Simulation summary

Compound & Case & Functional & Remark & Result \\
\hline
adsorbate-free Ru (0001) facet & surface Ru atom (bonded to H and 9 Ru, and to C of the adsorbate; level with the adsorbate-free surface's top heavy atom) beside reacted thiophene (rearranged), at a coverage of 0.99/nm² & RPBE ΔSCF on r2SCAN+rVV10 geometries & its lab check passed, but had no case like this; other products may be lower & binding energy of the Ru 3d5/2 photoemission line (zero at the Fermi level, calibrated using one measured line) 279.81 eV; Ru 3d5/2 binding energy shift relative to the substrate peak -0.18 eV \\
clean RuAl(110) & Ru atom (in C8H10O2Ru; bonded to 6 C, and to 2 Al of the surface) of reacted tricarbonyl(2,3-dimethylbutadiene)ruthenium (split into C8H10O2Ru (on Al and Ru) and CO (on Ru)), at a coverage of 1.00/nm² & PBEsol ΔSCF on r2SCAN+rVV10 geometries & its lab check passed, but had no case like this; its calibration, in a metal, may not carry over; other products may be lower; less sure for a transition metal in a compound & binding energy of the Ru 3d5/2 photoemission line (zero at the Fermi level, calibrated using one measured line) 279.72 eV \\